First-principles data

orthorhombic MnFe3Co2 (space group Cmmm, No. 65); PBEsol+DMFT; largest lasting moment of a d shell in the paramagnet: 3.146 μB; largest instantaneous moment of a d shell: 3.410 μB
monoclinic YFeF6 (space group C2/m, No. 12); HSE06; largest spin moment on one atom: 4.360 μB
Hf3Ta4C7 (space group R-3m), B substituting for C (site 4 of 4), 4.76% B; r2SCAN+SOC; density of states within about 0.4 eV of the Fermi level: 0.232 states/eV per atom
Hf6Sb2As, slab model of the (10-10) surface, ca. 13 Å thick, in the ordered crystal's own setting, outermost Hf sites occupied by Nb; PBEsol; density of states within about 0.2 eV of the Fermi level: 0.752 states/eV per atom
monoclinic ordered Mg0.5Cd0.5Te0.75Se0.25 (space group C2, No. 5); MACE-MPA-0 (machine-learned potential); bulk modulus: 35 GPa
orthorhombic CaMg2Ir (space group Cmcm, No. 63), Ag replacing Mg, 1 out of 16; PBEsol; density of states within about 0.4 eV of the Fermi level: 0.421 states/eV per atom
MnNi2Al3 (space group P4/mmm), (110) surface, 7.9 Å film; PBEsol; calculated band gap: 0.00 eV
monoclinic NaScAs2O7 (space group C2, No. 5), neutral vacancy on the O sublattice (site 2 of 4), cell size N_atoms = 33; RS-DDH; calculated widest gap near the Fermi level: 6.252 eV; calculated gap between filled and empty levels: 6.252 eV
rhombohedral ordered FeSi0.25Ge0.75 (space group R3, No. 146); r²SCAN; density: 7.899 g/cm³; mean distance to the nearest neighbour: 2.328 Å; mean distance from Si to its 13 nearest neighbours: 2.644 Å; mean distance from Ge to its 13 nearest neighbours: 2.659 Å
tetragonal W3Si4 (space group I4/mmm, No. 139); PBEsol; elastic constant C33: 501.1 GPa; elastic constant C44: 223.1 GPa; Poisson's ratio (Hill average): 0.193; longitudinal speed of sound in a polycrystal: 6.576 km/s; transverse speed of sound in a polycrystal: 4.055 km/s; elastic Debye temperature: 557.0 K
ZrInSb2 (space group Amm2); PBEsol; volume: 24.2 Å³/atom
trigonal Si4CGe3 (space group P3m1, No. 156), (11-20) surface plane, d_slab = 9.2 Å; vdW-DF2; electron affinity: 4.72 eV